First-principles data

2H-tungsten diselenide (P6$_{3}$/mmc), Nb$_{W}$–P$_{Se}$ pair, 2H phase, experimental lattice parameters, 0 charge state, Cs symmetry by DFT-HSE06 -> average P–W bond length over 2 bonds to the defect P 2.362 Å